Simulation summary

We ran PET-OMAD-S (machine-learned potential) on Pt3AuGa4 (P4/mmm, No. 123) (remark: doubtful: it relaxed to a cell whose proportions differ from the given one's by over 8%; without LO-TO splitting) and found that its highest-frequency Γ mode without LO–TO splitting is 215 cm⁻¹.
When LiHfPtGa (F-43m, No. 216) is calculated with DFT (PBEsol) (remark: without LO-TO splitting), the highest-frequency Γ mode without LO–TO splitting is 396 cm⁻¹.